Calculated properties

amorphous HfSiO4, one Ne atom, at one cell's lowest site, centred 3.21 Å from the nearest atom of the undisturbed glass, closest contact Ne to O 3.21 Å by r²SCAN+rVV10 (remark: not checked against measurements; a learned potential made the glass) => incorporation energy relative to the isolated gas species (negative if bound) -0.16 eV, ZPE correction to the solution energy 0.01 eV
excess La atom dissolved in P-doped SiO2 glass with P:Si of 1:8, charge state q = +3, electron chemical potential at midgap, average over the cells' most stable sites by PBEsol on r²SCAN geometries (remark: not checked against measurements; the glass is a bond-switching model) => insertion energy relative to bulk La -0.93 eV, solution energy referenced to the isolated La atom -5.67 eV
CuAl₂ (space group No. 140), tungsten on the copper site, Δμ_i ≤ 0 and vacancy E_f ≥ 0 as the only bounds on the rich limits, no limits from other compounds by RPBE on r²SCAN geometries (remark: not checked against measurements) => dissolution energy of W from bulk W (Cu-rich) 1.62 eV, dissolution energy of W from bulk W (Al-rich) 1.17 eV
FSG dielectric (SiOF) with [F] = 7 at.% (Si₃₆F₈O₆₈), one Kr atom, most favorable site in one cell, center to nearest glass atom 3.07 Å before insertion, shortest contact after insertion 3.13 Å for Kr–F by rev-vdW-DF2 on r²SCAN+rVV10 geometries (remark: not checked against measurements; the glass is a bond-switching model) => incorporation energy relative to the isolated gas species (negative if bound) -0.28 eV
Mo₃Al (space group No. 223), F at a vacancy trap on the Mo sublattice, F coordinated by 1 Al and 2 Mo, vacancy formation energy included, F from HF releasing H₂, removed Mo referenced to elemental Mo by PBEsol on rescaled r²SCAN geometries (remark: not checked against measurements) => solution energy E_sol excluding zero-point energy 4.28 eV, solution energy including r2SCAN zero-point energy 4.21 eV
interstitial Zn in amorphous SiO₂, charge state q = 0, lowest-energy site per supercell, averaged over supercells by PBEsol on r²SCAN geometries (remark: not checked against measurements; a learned potential made the glass) => insertion energy relative to bulk Zn 1.54 eV, solution energy referenced to the isolated Zn atom -0.04 eV
amorphous Si4O5N2, one He atom, at one cell's lowest site, centred 2.86 Å from the nearest atom of the undisturbed glass, closest contact He to O 2.87 Å by rev-vdW-DF2 on r²SCAN+rVV10 geometries (remark: not checked against measurements; a learned potential made the glass) => incorporation energy relative to the isolated gas species (negative if bound) -0.05 eV
Ti (space group No. 194), interstitial nitrogen, energetically preferred site, N with 6 neighboring Ti, referenced to N₂ gas by r2SCAN meta-GGA (remark: this method missed its lab check on heats of solution) => solution energy E_sol excluding zero-point energy -4.23 eV, ZPE-corrected solution energy -4.21 eV
ordinary-density a-SiO₂ constructed with a bond-switching algorithm, one CO molecule, most favorable site in one cell, center to nearest glass atom 2.78 Å before insertion, shortest contact after insertion 2.89 Å for C–O by PBE0-D3(BJ) on r²SCAN+rVV10 geometries (remark: not checked against measurements; the glass is a bond-switching model) => incorporation energy relative to the isolated gas species (negative if bound) -0.29 eV
NiSi (space group No. 62), gold on the nickel site, Δμ_i ≤ 0 and vacancy E_f ≥ 0 as the only bounds on the rich limits, no limits from other compounds by RPBE on r²SCAN geometries (remark: not checked against measurements) => dissolution energy of Au from bulk Au (Ni-rich) 1.72 eV, dissolution energy of Au from bulk Au (Si-rich) 0.79 eV
OsAl (space group Pm-3m), interstitial Cl, most stable site, Cl next to 2 Al and 4 Os, Cl taken from Cl2 gas by r2SCAN meta-GGA (remark: not checked against measurements) => solution energy E_sol excluding zero-point energy 5.98 eV, ZPE-corrected solution energy 6.03 eV
NiAl (space group No. 221), gallium on the aluminum site, Δμ_i ≤ 0 and vacancy E_f ≥ 0 as the only bounds on the rich limits, no limits from other compounds by r2SCAN meta-GGA (remark: not checked against measurements) => dissolution energy of Ga from bulk Ga (Ni-rich) -0.73 eV, dissolution energy of Ga from bulk Ga (Al-rich) 0.32 eV